First-principles data

1. amorphous In-Ga oxide (In:Ga = 2:1), In atom (bonded to 5 O; to 6 O without the defect; 2.36 Å from the defect) at interstitial H (charge -1; as a hydroxyl; nearest metals In at 2.4 Å, Ga at 2.4 Å, In at 2.6 Å, In at 2.6 Å and In at 3.1 Å): r2SCAN (remark: such values missed their lab check, which had only other elements; a learned potential made the glass; metals trap two of the electrons, and in HSE06 such forms are almost never as stable as charge +1; includes a lasting rearrangement of the glass; the sign means little, as η is near 1) nuclear quadrupole interaction constant C_Q(¹¹⁵In) 152 MHz, electric-field-gradient (EFG) asymmetry η 0.93
2. amorphous InZnO_x (In/Zn = 2/1), In atom (bonded to 5 O; 3.55 Å from the defect) at interstitial H (charge +1; as a hydroxyl; nearest metals Zn at 2.4 Å, In at 2.8 Å, In at 2.8 Å, In at 2.9 Å and In at 3.2 Å): HSE06 on r2SCAN geometries (remark: such values missed their lab check, which had only other elements; a learned potential made the glass) nuclear quadrupole interaction constant C_Q(¹¹⁵In) 118 MHz
3. a-InGaZnO (In:Ga:Zn = 3:2:1), In atom (bonded to 5 O; 3.83 Å from the defect) at an O vacancy holding two H (charge 0; as two H on metals; the missing O was bonded to 3 In and 1 Ga; nearest metals In at 2.1 Å, Ga at 2.2 Å, In at 2.4 Å, In at 2.4 Å and Ga at 3.7 Å): LAK on r2SCAN geometries (remark: such values missed their lab check, which had only other elements; a learned potential made the glass) nuclear quadrupole interaction constant C_Q(¹¹⁵In) 81 MHz
4. amorphous InZnO_x (In/Zn = 1/1), In atom (with a share of the trapped electrons; neighbours O at 2.08, 2.11, 2.45 and 2.55 Å; nearest metal Zn at 2.55 Å; 1.84 Å from the defect) at an O vacancy (charge 0; the missing O was bonded to 1 In and 2 Zn; nearest metals Zn at 1.7 Å, In at 1.8 Å, Zn at 2.3 Å, Zn at 3.4 Å and Zn at 3.5 Å): HSE06 on r2SCAN geometries (remark: such values missed their lab check, which had only other elements; a learned potential made the glass; the structure isn't a minimum in HSE06; the sign means little, as η is near 1) nuclear quadrupole interaction constant C_Q(¹¹⁵In) -442 MHz, electric-field-gradient (EFG) asymmetry η 0.87
5. amorphous In-Ga-Zn oxide (In:Ga:Zn = 3:1:1), In atom (with a share of the trapped electrons; neighbours O at 2.09, 2.17, 2.26 and 2.31 Å; nearest metal In at 2.85 Å; 1.78 Å from the defect) at an O vacancy (charge 0; the missing O was bonded to 4 In; nearest metals In at 1.8 Å, In at 1.9 Å, In at 2.3 Å, In at 2.8 Å and Zn at 3.8 Å): LAK on r2SCAN geometries (remark: such values missed their lab check, which had only other elements; a learned potential made the glass; the structure isn't a minimum in HSE06; includes a lasting rearrangement of the glass) nuclear quadrupole interaction constant C_Q(¹¹⁵In) -290 MHz, electric-field-gradient (EFG) asymmetry η 0.37
6. a-In2O3, In atom (bonded to 5 O at 2.03 to 2.20 Å), pristine, quenched model 7: HSE06 on r2SCAN geometries (remark: such values missed their lab check, which had only other elements; a learned potential made the glass) nuclear quadrupole interaction constant C_Q(¹¹⁵In) 273 MHz
7. a-InGaZnO (In:Ga:Zn = 2:1:3), In atom (with a share of the trapped electrons; neighbours O at 2.09, 2.11, 2.17, 2.29 and 2.49 Å; nearest metal In at 2.72 Å; 2.26 Å from the defect) at an O vacancy holding one H (charge -1; as H on metal; the missing O was bonded to 2 In and 2 Zn; nearest metals In at 1.4 Å, In at 2.3 Å, Zn at 2.4 Å, Zn at 3.1 Å and Zn at 3.1 Å): HSE06 on r2SCAN geometries (remark: such values missed their lab check, which had only other elements; a learned potential made the glass; it may ionize in a larger cell; metals trap two of the electrons, and in HSE06 such forms are almost never as stable as charge +1; the sign means little, as η is near 1) nuclear quadrupole interaction constant C_Q(¹¹⁵In) 182 MHz, electric-field-gradient (EFG) asymmetry η 0.89
8. a-InGaZnO4, In atom (bonded to 5 O; 3.54 Å from the defect) at an O vacancy with one H 4.0 Å away (charge -1; as H on metal; the missing O was bonded to 1 In, 1 Ga and 1 Zn; the metals nearest to the vacant site are Ga at 1.4 Å, In at 1.7 Å, Zn at 2.2 Å, Zn at 3.3 Å and In at 3.5 Å): r2SCAN (remark: such values missed their lab check, which had only other elements; a learned potential made the glass; metals trap two of the electrons, and in HSE06 such forms are almost never as stable as charge +1) nuclear quadrupole interaction constant C_Q(¹¹⁵In) -186 MHz, electric-field-gradient (EFG) asymmetry η 0.59
9. amorphous InZnO_x (In/Zn = 5/1), In atom (bonded to 5 O; 3.36 Å from the defect) at interstitial H (charge -1; as H on metal; nearest metals In at 1.7 Å, In at 2.5 Å, In at 3.1 Å, In at 3.3 Å and In at 3.4 Å): r2SCAN (remark: such values missed their lab check, which had only other elements; a learned potential made the glass; usually not the lowest form at this charge; includes a lasting rearrangement of the glass) nuclear quadrupole interaction constant C_Q(¹¹⁵In) -169 MHz, electric-field-gradient (EFG) asymmetry η 0.73
10. amorphous In-Zn oxide (In:Zn = 1:3), In atom (bonded to 5 O; to 6 O without the defect; 2.55 Å from the defect) at an O vacancy (charge +2; the missing O was bonded to 1 In and 3 Zn; nearest metals Zn at 2.1 Å, Zn at 2.1 Å, In at 2.5 Å, Zn at 2.8 Å and In at 3.3 Å): HSE06 on r2SCAN geometries (remark: such values missed their lab check, which had only other elements; a learned potential made the glass) nuclear quadrupole interaction constant C_Q(¹¹⁵In) -288 MHz
11. amorphous InGaO_x (In/Ga = 1/2), In atom (with a share of the trapped electrons; neighbours O at 2.13, 2.24, 2.25 and 2.31 Å; nearest metal Ga at 2.78 Å; 2.2 Å from the defect) at an O vacancy (charge 0; the missing O was bonded to 3 Ga; nearest metals Ga at 1.5 Å, In at 2.2 Å, Ga at 2.8 Å, Ga at 2.9 Å and Ga at 3.4 Å): r2SCAN (remark: such values missed their lab check, which had only other elements; a learned potential made the glass) nuclear quadrupole interaction constant C_Q(¹¹⁵In) -196 MHz, electric-field-gradient (EFG) asymmetry η 0.70
12. amorphous InZnO_x (In/Zn = 1/5), In atom (bonded to 5 O; 3.02 Å from the defect) at an O vacancy holding one H (charge +1; as H on metal; the missing O was bonded to 4 Zn; nearest metals Zn at 1.9 Å, Zn at 2.0 Å, Zn at 2.0 Å, Zn at 2.6 Å and In at 3.0 Å): r2SCAN (remark: such values missed their lab check, which had only other elements; a learned potential made the glass) nuclear quadrupole interaction constant C_Q(¹¹⁵In) -272 MHz, electric-field-gradient (EFG) asymmetry η 0.23